Computed values

r2SCAN+rVV10 predicts that the removal of one surface atom as Ni(g) on Ni(100) slab, initially bare, with S surface coverage of 1.0 atoms per square nanometre (0.96 nm² slab cell) (remark: not checked against measurements; an upper bound; its electronic state is in doubt) has an E_removal (easiest site found, any ligands from the surface) of 5.75 eV. LAK on r2SCAN geometries predicts that an In atom (bonded to 6 O; 3.17 Å from the defect) at interstitial H (charge -1; as H on metal; nearest metals Zn at 1.8 Å, In at 1.8 Å, In at 2.6 Å, In at 3.2 Å and Ga at 3.3 Å) in amorphous InGaZnO4 (remark: such values missed their lab check, which had only other elements; a learned potential made the glass; usually not the lowest form at this charge; includes a lasting rearrangement of the glass) has a ¹¹⁵In NQCC (C_Q) of 150 MHz.